First-principles data

crystal & space group & system & theory & remark & lattice thermal conductivity at 300 K (with only the defect's mass change) [W/(m K)] \\
\hline
4H-silicon carbide & P63mc, no. 186 & Mo replacing C (Mo_C), 4H, C(h) site, q = +2, Mo off-site in an interstitial-vacancy-like geometry, no phonon-carrier scattering, n_def = 1e20 cm⁻³, isotropic average & HSE06 (partly with r2SCAN force constants) + T-matrix and Boltzmann transport & the same calculation in r2SCAN missed its lab check on dopants that give free carriers; from a small supercell, whose images affect the defect strongly & 182 \\